Simulation summary

When MgSc₂O [#160] is calculated with DFT (LDA), the DOS within ~0.2 eV of EF is 0.723 states/eV per atom and the Fermi-surface average of vF is 2.676 10⁵ m/s. When MgLaPd2 [R-3m] is calculated with hybrid DFT (HSE06), the DOS within ~0.2 eV of EF is 0.358 states/eV per atom and the Fermi-surface average of vF is 5.758 10⁵ m/s. We ran SCAN on ScPtCu [#107] and found that its DOS within ~0.2 eV of EF is 0.491 states/eV per atom and its Fermi-surface average of vF is 4.668 10⁵ m/s. We ran SCAN+rVV10 on LaPtSi [#109] (-0.5% biaxial strain in the (001) plane) and found that its DOS within ~0.2 eV of EF is 0.627 states/eV per atom, its strain energy per atom is 0.669 meV atom⁻¹ and its mean in-plane stress σ∥ (positive = tensile) is -0.846 GPa. When AlSc₃Ru₂ [#123] is calculated with DFT (PBEsol), the DOS within ~0.2 eV of EF is 0.503 states/eV per atom, the isotropic shear modulus μ (Hill approximation) is 60.31 GPa, the modulus of elasticity (Hill average) is 154.9 GPa, the second-order elastic constant C11 is 222.4 GPa, the second-order elastic constant C12 is 75.22 GPa and the second-order elastic constant C13 is 84.51 GPa. When BaCdPb [P63/mmc] is calculated with DFT (PBEsol), the DOS within ~0.2 eV of EF is 0.194 states/eV per atom, the isotropic shear modulus μ (Hill approximation) is 20.05 GPa, the modulus of elasticity (Hill average) is 48.92 GPa, the second-order elastic constant C11 is 79.97 GPa, the second-order elastic constant C12 is 21.98 GPa and the second-order elastic constant C13 is 22.31 GPa. When Sc₂AuIn [#123] (at 0.5 GPa) is calculated with DFT (r2SCAN), the DOS within ~0.2 eV of EF is 0.674 states/eV per atom. We ran WC on Heusler TiFe₂Sn (+5.4% shear strain between [001] and [110]) and found that its DOS within ~0.2 eV of EF is 0.260 states/eV per atom and its Fermi-surface average of vF is 1.533 10⁵ m/s. When Hf₃PtZn₂ [#164] is calculated with hybrid DFT (HSE06), the DOS within ~0.2 eV of EF is 0.714 states/eV per atom. When AuCuSb₂ [#38] is calculated with DFT (LDA), the DOS within ~0.2 eV of EF is 0.337 states/eV per atom and the Fermi-surface average of vF is 7.615 10⁵ m/s. When Sr₂CuO₃ [#71] is calculated with PBEsol+U+SOC, the DOS within ~0.2 eV of EF is 0.119 states/eV per atom. When Ni₅ZnSe [#123] is calculated with DFT (PBEsol) (remark: doubtful: the average over energy may be far from the value at the Fermi level itself, and can even change the other way), the DOS within ~0.2 eV of EF is 0.450 states/eV per atom. We ran r²SCAN+SOC on YZrCu₂In₂ [#187] and found that its DOS within ~0.2 eV of EF is 0.771 states/eV per atom. We ran WC on RaCd₂Bi₂ [#164] and found that its DOS within ~0.2 eV of EF is 0.087 states/eV per atom. When YRu₂AlSi [#107] is calculated with DFT (r2SCAN), the DOS within ~0.2 eV of EF is 0.301 states/eV per atom, the orientationally averaged unscreened plasma frequency is 2.166 eV, the unscreened plasma energy in the basal plane is 2.482 eV, the bare c-axis plasma frequency ωp,c is 1.326 eV, the ρ0λ averaged over transport directions is 44.22 10⁻¹⁶ Ω m² and the ρ0λ within the basal plane is 34.38 10⁻¹⁶ Ω m². When SnCSi [#44] is calculated with DFT (PBEsol), the DOS within ~0.2 eV of EF is 0.210 states/eV per atom. When SrAg₂Cu [#160] is calculated with r²SCAN+SOC, the DOS within ~0.2 eV of EF is 0.369 states/eV per atom and the Fermi-surface average of vF is 7.547 10⁵ m/s. We ran hybrid DFT (HSE06) on IrCuAl2 [P-6m2] (on the lattice of NiCuAl2) and found that its DOS within ~0.2 eV of EF is 0.408 states/eV per atom. When NbMo₄Pt₂Cu [#115] is calculated with DFT (PBEsol), the DOS within ~0.2 eV of EF is 0.753 states/eV per atom, the isotropic shear modulus μ (Hill approximation) is 78.63 GPa, the modulus of elasticity (Hill average) is 214.5 GPa, the second-order elastic constant C11 is 469.1 GPa, the second-order elastic constant C12 is 184.1 GPa and the second-order elastic constant C13 is 147.6 GPa. We ran BLYP on HfMoTi₂N₄ [#47] and found that its DOS within ~0.2 eV of EF is 0.474 states/eV per atom. When Zr₂TiCu [#123] (+1% biaxial strain in the (100) plane) is calculated with SCAN, the DOS within ~0.2 eV of EF is 0.764 states/eV per atom and the Fermi-surface average of vF is 2.931 10⁵ m/s. When MAX-phase Nb₂GaC (-1.5% biaxial strain in the (0001) plane) is calculated with HISS, the DOS within ~0.2 eV of EF is 0.309 states/eV per atom, the strain energy per atom is 7.314 meV atom⁻¹ and the mean in-plane stress σ∥ (positive = tensile) is -5.795 GPa. We ran DFT (PBEsol) on NbNiCuAl [F-43m] and found that its DOS within ~0.2 eV of EF is 0.582 states/eV per atom, its Fermi-surface average of vF is 3.801 10⁵ m/s, its isotropic shear modulus μ (Hill approximation) is 55.45 GPa, its modulus of elasticity (Hill average) is 151.1 GPa, its second-order elastic constant C11 is 218.8 GPa and its second-order elastic constant C12 is 165.7 GPa. When NbMnTe₄ [#10] is calculated with r²SCAN+rVV10, the DOS within ~0.2 eV of EF is 0.381 states/eV per atom, the DOS spin polarization near EF is 57.79 % and the largest atomic spin magnetic moment is 3.910 μB.